bare Cu(111), inhibitor layer of benzaldehyde (bound by benzaldehyde → C7H5O* + ½ H2), 1.48 nm² cell / r²SCAN+rVV10 (remark: this method missed its lab check on layers' densities and losses; this layer may not form) / reaction energy per additional molecule on increasing the coverage from 0 to 0.7 nm⁻² -0.23 eV / reaction energy per additional molecule on increasing the coverage from 0.7 to 1.3 nm⁻² -0.39 eV / reaction energy per additional molecule on increasing the coverage from 1.3 to 2 nm⁻² -0.25 eV / reaction energy per additional molecule on increasing the coverage from 2 to 2.7 nm⁻² -0.42 eV / reaction energy per additional molecule on increasing the coverage from 2.7 to 3.4 nm⁻² -0.58 eV / reaction energy per additional molecule on increasing the coverage from 3.4 to 4 nm⁻² -0.67 eV
clean monoclinic HfO2(001), ordered monolayer of the phosphonic acid C11H25O3P (R-PO(OH)2 → RPO3H* + H*, R = undecyl, H* on a surface anion) / r²SCAN+rVV10 on rev-vdW-DF2 geometries (remark: not checked against measurements; a small difference, which magnifies errors; at one density or more, includes a rearrangement of the surface; at one density or more, protons moved, so the layer isn't quite the equation's product) / ΔE per added molecule (2.53 → 3.79 molecules/nm², ΔE < 0 favorable) -3.9 eV